Computed values

* Co5Si4Y2 in Fmmm: DFT-r2SCAN plasma energy ħω_p 2.54 eV, root-mean-square Fermi velocity 2.57 ×10⁵ m/s, ρλ 21.2 ×10⁻¹⁶ Ω m², minimum unscreened plasma frequency 2.18 eV, ħω_p (max) 2.89 eV, resistivity scaling figure of merit ρλ for the best axis 18.0 ×10⁻¹⁶ Ω m²
* AgBaPtSr in Amm2: DFT-r2SCAN plasma energy ħω_p 3.61 eV, root-mean-square Fermi velocity 5.96 ×10⁵ m/s, ρλ 23.4 ×10⁻¹⁶ Ω m², minimum unscreened plasma frequency 3.15 eV, ħω_p (max) 4.17 eV, resistivity scaling figure of merit ρλ for the best axis 19.5 ×10⁻¹⁶ Ω m²
* Al12Ca2Pd in P4/nbm: DFT-r2SCAN plasma energy ħω_p 4.29 eV, root-mean-square Fermi velocity 7.00 ×10⁵ m/s, ρλ 20.1 ×10⁻¹⁶ Ω m², minimum unscreened plasma frequency 2.64 eV, ħω_p (max) 4.90 eV, resistivity scaling figure of merit ρλ for the best axis 15.7 ×10⁻¹⁶ Ω m²
* CuMoNi6 in P4/mmm: DFT-r2SCAN plasma energy ħω_p 2.79 eV, root-mean-square Fermi velocity 2.20 ×10⁵ m/s, ρλ 16.8 ×10⁻¹⁶ Ω m², minimum unscreened plasma frequency 2.14 eV, ħω_p (max) 3.07 eV, resistivity scaling figure of merit ρλ for the best axis 14.8 ×10⁻¹⁶ Ω m²
* Co2RuSc4 in R-3m: DFT-r2SCAN plasma energy ħω_p 2.41 eV, root-mean-square Fermi velocity 2.19 ×10⁵ m/s, ρλ 20.5 ×10⁻¹⁶ Ω m², minimum unscreened plasma frequency 1.79 eV, ħω_p (max) 2.67 eV, resistivity scaling figure of merit ρλ for the best axis 16.9 ×10⁻¹⁶ Ω m²
* Al2FeMn in Cmmm: DFT-r2SCAN plasma energy ħω_p 3.10 eV, root-mean-square Fermi velocity 3.62 ×10⁵ m/s, ρλ 19.8 ×10⁻¹⁶ Ω m², minimum unscreened plasma frequency 2.83 eV, ħω_p (max) 3.30 eV, resistivity scaling figure of merit ρλ for the best axis 18.1 ×10⁻¹⁶ Ω m²
* YRuSn2 in Cmcm: DFT-r2SCAN plasma energy ħω_p 3.44 eV, root-mean-square Fermi velocity 5.11 ×10⁵ m/s, ρλ 22.5 ×10⁻¹⁶ Ω m², minimum unscreened plasma frequency 2.38 eV, ħω_p (max) 4.59 eV, resistivity scaling figure of merit ρλ for the best axis 13.5 ×10⁻¹⁶ Ω m²
* BiZrS2 in C2/c: DFT-r2SCAN plasma energy ħω_p 4.81 eV, root-mean-square Fermi velocity 6.75 ×10⁵ m/s, ρλ 15.6 ×10⁻¹⁶ Ω m², minimum unscreened plasma frequency 3.98 eV, ħω_p (max) 5.25 eV, resistivity scaling figure of merit ρλ for the best axis 13.3 ×10⁻¹⁶ Ω m²
* AlGaIr2Ti2 in P-6m2: DFT-r2SCAN plasma energy ħω_p 4.28 eV, root-mean-square Fermi velocity 5.25 ×10⁵ m/s, ρλ 15.2 ×10⁻¹⁶ Ω m², minimum unscreened plasma frequency 4.17 eV, ħω_p (max) 4.34 eV, resistivity scaling figure of merit ρλ for the best axis 14.6 ×10⁻¹⁶ Ω m²
* CrFe2Mn5 in I4/mmm: DFT-r2SCAN plasma energy ħω_p 2.71 eV, root-mean-square Fermi velocity 3.21 ×10⁵ m/s, ρλ 26.5 ×10⁻¹⁶ Ω m², minimum unscreened plasma frequency 2.62 eV, ħω_p (max) 2.75 eV, resistivity scaling figure of merit ρλ for the best axis 26.4 ×10⁻¹⁶ Ω m²
* In5Rh6Zr in Cmmm: DFT-r2SCAN plasma energy ħω_p 3.66 eV, root-mean-square Fermi velocity 5.39 ×10⁵ m/s, ρλ 20.6 ×10⁻¹⁶ Ω m², minimum unscreened plasma frequency 2.89 eV, ħω_p (max) 4.75 eV, resistivity scaling figure of merit ρλ for the best axis 11.9 ×10⁻¹⁶ Ω m²
* Cl2Gd2P in P-3m1: r²SCAN+rVV10 plasma energy ħω_p 3.06 eV, root-mean-square Fermi velocity 5.48 ×10⁵ m/s, ρλ 29.2 ×10⁻¹⁶ Ω m², minimum unscreened plasma frequency 0.51 eV, ħω_p (max) 3.73 eV, resistivity scaling figure of merit ρλ for the best axis 19.7 ×10⁻¹⁶ Ω m²
* AgAu3Sc in Cm: DFT-r2SCAN plasma energy ħω_p 4.50 eV, root-mean-square Fermi velocity 6.74 ×10⁵ m/s, ρλ 17.4 ×10⁻¹⁶ Ω m², minimum unscreened plasma frequency 4.42 eV, ħω_p (max) 4.61 eV, resistivity scaling figure of merit ρλ for the best axis 16.7 ×10⁻¹⁶ Ω m²
* CoNi2 in Pnma: DFT-r2SCAN plasma energy ħω_p 6.06 eV, root-mean-square Fermi velocity 4.84 ×10⁵ m/s, ρλ 9.63 ×10⁻¹⁶ Ω m², minimum unscreened plasma frequency 5.90 eV, ħω_p (max) 6.29 eV, resistivity scaling figure of merit ρλ for the best axis 8.42 ×10⁻¹⁶ Ω m²
* Rh3Se2 in C2/c: DFT-r2SCAN plasma energy ħω_p 2.45 eV, root-mean-square Fermi velocity 2.36 ×10⁵ m/s, ρλ 21.1 ×10⁻¹⁶ Ω m², minimum unscreened plasma frequency 2.23 eV, ħω_p (max) 2.79 eV, resistivity scaling figure of merit ρλ for the best axis 15.8 ×10⁻¹⁶ Ω m²
* CuSSe in P2/m: DFT-r2SCAN plasma energy ħω_p 4.67 eV, root-mean-square Fermi velocity 5.82 ×10⁵ m/s, ρλ 13.4 ×10⁻¹⁶ Ω m², minimum unscreened plasma frequency 4.04 eV, ħω_p (max) 5.26 eV, resistivity scaling figure of merit ρλ for the best axis 10.8 ×10⁻¹⁶ Ω m²
* Au3Ba6Rh in P21/c: DFT-r2SCAN plasma energy ħω_p 1.49 eV, root-mean-square Fermi velocity 2.31 ×10⁵ m/s, ρλ 54.9 ×10⁻¹⁶ Ω m², minimum unscreened plasma frequency 1.20 eV, ħω_p (max) 1.79 eV, resistivity scaling figure of merit ρλ for the best axis 39.9 ×10⁻¹⁶ Ω m²
* FeIrNi in Imm2: DFT-r2SCAN plasma energy ħω_p 2.10 eV, root-mean-square Fermi velocity 1.51 ×10⁵ m/s, ρλ 18.9 ×10⁻¹⁶ Ω m², minimum unscreened plasma frequency 1.86 eV, ħω_p (max) 2.25 eV, resistivity scaling figure of merit ρλ for the best axis 16.6 ×10⁻¹⁶ Ω m²
* AuLaZn3 in Cmcm: DFT-r2SCAN plasma energy ħω_p 3.89 eV, root-mean-square Fermi velocity 3.69 ×10⁵ m/s, ρλ 13.9 ×10⁻¹⁶ Ω m², minimum unscreened plasma frequency 3.49 eV, ħω_p (max) 4.33 eV, resistivity scaling figure of merit ρλ for the best axis 11.1 ×10⁻¹⁶ Ω m²
* Ga3Ni2Y in P6/mmm: DFT-r2SCAN plasma energy ħω_p 3.09 eV, root-mean-square Fermi velocity 3.13 ×10⁵ m/s, ρλ 17.8 ×10⁻¹⁶ Ω m², minimum unscreened plasma frequency 2.29 eV, ħω_p (max) 4.26 eV, resistivity scaling figure of merit ρλ for the best axis 10.1 ×10⁻¹⁶ Ω m²
* CuInSSe2Ti in Cmcm: DFT-r2SCAN plasma energy ħω_p 0.51 eV, root-mean-square Fermi velocity 2.28 ×10⁵ m/s, ρλ 463 ×10⁻¹⁶ Ω m², minimum unscreened plasma frequency 0.48 eV, ħω_p (max) 0.55 eV, resistivity scaling figure of merit ρλ for the best axis 411 ×10⁻¹⁶ Ω m²
* Cu3IrSr in Cmcm: DFT-r2SCAN plasma energy ħω_p 4.07 eV, root-mean-square Fermi velocity 5.13 ×10⁵ m/s, ρλ 16.1 ×10⁻¹⁶ Ω m², minimum unscreened plasma frequency 3.06 eV, ħω_p (max) 5.50 eV, resistivity scaling figure of merit ρλ for the best axis 9.24 ×10⁻¹⁶ Ω m²
* MnO16P4Sb3 in Pm: r²SCAN+U plasma energy ħω_p 1.13 eV, root-mean-square Fermi velocity 2.01 ×10⁵ m/s, ρλ 85.9 ×10⁻¹⁶ Ω m², minimum unscreened plasma frequency 0.16 eV, ħω_p (max) 1.89 eV, resistivity scaling figure of merit ρλ for the best axis 31.7 ×10⁻¹⁶ Ω m²
* TaMo6 in C2/m: DFT-r2SCAN plasma energy ħω_p 7.11 eV, root-mean-square Fermi velocity 8.10 ×10⁵ m/s, ρλ 8.30 ×10⁻¹⁶ Ω m², minimum unscreened plasma frequency 7.01 eV, ħω_p (max) 7.20 eV, resistivity scaling figure of merit ρλ for the best axis 8.12 ×10⁻¹⁶ Ω m²
* MgNi3Sn2 in P6/mmm: DFT-r2SCAN plasma energy ħω_p 4.43 eV, root-mean-square Fermi velocity 4.38 ×10⁵ m/s, ρλ 12.6 ×10⁻¹⁶ Ω m², minimum unscreened plasma frequency 3.45 eV, ħω_p (max) 5.91 eV, resistivity scaling figure of merit ρλ for the best axis 8.24 ×10⁻¹⁶ Ω m²
* V2MoCr2 in R-3m: DFT-r2SCAN plasma energy ħω_p 5.34 eV, root-mean-square Fermi velocity 4.99 ×10⁵ m/s, ρλ 9.15 ×10⁻¹⁶ Ω m², minimum unscreened plasma frequency 4.85 eV, ħω_p (max) 5.57 eV, resistivity scaling figure of merit ρλ for the best axis 8.47 ×10⁻¹⁶ Ω m²
* Sc12Pd6Bi in Im-3: DFT-r2SCAN plasma energy ħω_p 1.68 eV, root-mean-square Fermi velocity 2.26 ×10⁵ m/s, ρλ 43.1 ×10⁻¹⁶ Ω m²
* Ba3Bi4Pd2 in C2/m: r²SCAN+rVV10 plasma energy ħω_p 1.33 eV, root-mean-square Fermi velocity 3.50 ×10⁵ m/s, ρλ 107 ×10⁻¹⁶ Ω m², minimum unscreened plasma frequency 0.67 eV, ħω_p (max) 1.61 eV, resistivity scaling figure of merit ρλ for the best axis 80.6 ×10⁻¹⁶ Ω m²
* F6K3Zn in P21/c: DFT-r2SCAN plasma energy ħω_p 0.53 eV, root-mean-square Fermi velocity 0.51 ×10⁵ m/s, ρλ 93.4 ×10⁻¹⁶ Ω m², minimum unscreened plasma frequency 0.46 eV, ħω_p (max) 0.58 eV, resistivity scaling figure of merit ρλ for the best axis 82.6 ×10⁻¹⁶ Ω m²
* Al3PdY4 in P4/mmm: DFT-r2SCAN plasma energy ħω_p 3.12 eV, root-mean-square Fermi velocity 5.02 ×10⁵ m/s, ρλ 26.3 ×10⁻¹⁶ Ω m², minimum unscreened plasma frequency 2.28 eV, ħω_p (max) 3.47 eV, resistivity scaling figure of merit ρλ for the best axis 21.6 ×10⁻¹⁶ Ω m²
* Ag6AuSb in P4/mmm: DFT-r2SCAN plasma energy ħω_p 6.31 eV, root-mean-square Fermi velocity 9.85 ×10⁵ m/s, ρλ 12.9 ×10⁻¹⁶ Ω m², minimum unscreened plasma frequency 6.03 eV, ħω_p (max) 6.83 eV, resistivity scaling figure of merit ρλ for the best axis 11.4 ×10⁻¹⁶ Ω m²
* Y3Sc3In2 in Pmmm: DFT-r2SCAN plasma energy ħω_p 2.41 eV, root-mean-square Fermi velocity 2.69 ×10⁵ m/s, ρλ 26.1 ×10⁻¹⁶ Ω m², minimum unscreened plasma frequency 2.26 eV, ħω_p (max) 2.50 eV, resistivity scaling figure of merit ρλ for the best axis 24.5 ×10⁻¹⁶ Ω m²